DFT results

| formula | symmetry | system | theory | remark | result |
|---|---|---|---|---|---|
| CePdSb2 | P4/nmm, #129 | - | r²SCAN+SOC | doubtful: the average over energy may be far from the value at the Fermi level itself, and can even change the other way | electronic density of states near the Fermi level (within about 0.4 eV) 1.616 states/eV per atom |
| Mn3Co2(001) | C2/m, #12 | d_slab = 11.6 Å | MEAM (force field) | - | surface energy 1.78 J m-2 |